{"formula": "H₁₂CuSnN₂O₆", "sg": "P1̄", "xc": "SevenNet-0+D3(BJ) (machine-learned potential)", "heat of formation [eV atom⁻¹]": -0.9}
{"formula": "Mg₃GeO₄", "sg": "Cmmm", "xc": "PBE+D3(BJ)", "heat of formation [eV atom⁻¹]": -2.3}
{"formula": "Sn2SiGeO8", "sg": "Pmmm", "xc": "SevenNet-0 (machine-learned potential)", "heat of formation [eV atom⁻¹]": -1.8}
{"formula": "ordered Ta₀.₅Nb₀.₅W", "sg": "P2/m", "xc": "SevenNet-0 (machine-learned potential)", "heat of formation [eV atom⁻¹]": -0.1}